First-principles data

According to HSE06, hexagonal NbRbSi$_3$O$_9$ (space group P$\bar{6}$c2) has a theoretical smallest valence-to-conduction band separation at the same k-point of 5.14 eV and a theoretical E$_{gap}$ with SO coupling of 5.12 eV.
At the r²SCAN level, triclinic Na$_2$Cd$_3$P$_4$O$_{14}$ (space group P$\bar{1}$) shows a theoretical smallest valence-to-conduction band separation at the same k-point of 3.95 eV.
At the HSE06 level, orthorhombic Cs$_2$O$_2$ (space group Immm) shows a theoretical smallest valence-to-conduction band separation at the same k-point of 3.28 eV and a theoretical E$_{gap}$ with SO coupling of 3.22 eV.
At the HSE06 level, Ag3CrF8 (space group C222) shows a theoretical smallest valence-to-conduction band separation at the same k-point of 0.93 eV.
At the HSE06 level, rhombohedral Hf$_7$Ca$_2$O$_{16}$ (space group R$\bar{3}$) shows a theoretical smallest valence-to-conduction band separation at the same k-point of 6.00 eV, a theoretical E$_{gap}$ with SO coupling of 5.97 eV and a theoretical lowest direct bandgap including spin-orbit interaction of 6.00 eV.
According to GW (G0W0@r²SCAN), hexagonal ScLuO$_3$ (space group P6$_3$cm) has a theoretical smallest valence-to-conduction band separation at the same k-point of 5.63 eV, a quasi-particle pole strength at the valence band top of 0.78, a Z factor at the conduction band edge of 0.81, a theoretical E$_{gap}$ with SO coupling of 5.48 eV and a theoretical lowest direct bandgap including spin-orbit interaction of 5.48 eV.
At the HSE06 level, monoclinic C$_{12}$H$_{18}$MoN$_4$O$_4$ (space group Cc) shows a theoretical smallest valence-to-conduction band separation at the same k-point of 4.60 eV and a theoretical E$_{gap}$ with SO coupling of 4.59 eV.
At the HSE06 level, monoclinic C$_{10}$H$_{12}$S$_3$ (space group C2/m) shows a theoretical smallest valence-to-conduction band separation at the same k-point of 2.74 eV and a theoretical E$_{gap}$ with SO coupling of 2.70 eV.